First-principles data

DFT (r2SCAN) run on SnP in I4mm finished: bulk resistivity at room temperature = 9 micro-ohm cm
DFT (PBEsol) run on zinc-blende TiC in F4̄3m, no. 216 finished: Hill-averaged Poisson ratio = 0.408, polycrystalline longitudinal elastic wave velocity vl = 7.525 km/s, speed of sound (shear waves, polycrystal) = 2.964 km/s, Debye temperature ΘD from the average sound velocity = 426.9 K [measured: TiC (Fm-3m): longitudinal speed of sound 10.09 km/s (ceramic, 96% dense, pulse-echo ultrasonic), transverse speed of sound 6.1 km/s (ceramic, 96% dense, pulse-echo ultrasonic), Debye temperature 929 K (300 K); TiC (cubic, Fm-3m): Poisson's ratio 0.199 (polycrystal, 293 K)]
Tersoff (force field) run on tetragonal ordered Ge₀.₂₅Si₀.₇₅ in P4̄m2, no. 115, +3.6% biaxial strain parallel to (110) finished: E(ε) − E(0) = 23.02 meV atom⁻¹, average in-plane stress (tensile positive) = 4.793 GPa
DFT (r2SCAN) run on silver subfluoride (Ag₂F) in P3̄m1, no. 164, uniaxial strain ε = +1% along [11̄00] finished: lowest optical-branch frequency at the BZ center (negative for an imaginary mode) = 79.09 1/cm
DFT (PBEsol) run on hexagonal Hf₂CN in P6̄m2, no. 187 finished: volume per atom = 12 Å³/atom
DFT (PBEsol) run on body-centered cubic Mo, uniaxial strain ε = +1% along [111] finished: basal-plane ρλ = 5.955 10⁻¹⁶ Ω m², ρ × λ parallel to the c axis = 5.901 10⁻¹⁶ Ω m², E(ε) − E(0) = 1.489 meV atom⁻¹, σ (uniaxial, tension positive) = 2.839 GPa
PET-OMAD-S (machine-learned potential) run on tetragonal InAl₂N₂Sb in I4̄m2, no. 119 finished: elastic constant C44 = 43.81 GPa, Hill-averaged Poisson ratio = 0.366, polycrystalline longitudinal elastic wave velocity vl = 5.288 km/s, speed of sound (shear waves, polycrystal) = 2.431 km/s, Debye temperature ΘD from the average sound velocity = 317.5 K
GW (G0W0 from PBEsol) run on BaMg2As2 in P-3m1, on the lattice of BaMg2Sb2 finished: calculated electronic band gap = 1.4 eV